Crystal, Case, Functional, Remark, Mean ICOHP of the intact back bonds to Al before the modification (lifted surface O bonded to 2 H of the added atoms) [eV], Mean ICOHP of the intact back bonds to Al after the modification (lifted surface O bonded to 2 H of the added atoms) [eV]
"rearranged form of fluorinated α-Al2O3(1-102), with terminal F and bridging F, after adsorbing 6.6 HF per nm²", cell area 1.22 nm², r2SCAN+rVV10, "a rebuilt layer, which a real surface needn't reach; from a provisional projection", -5.44, -5.13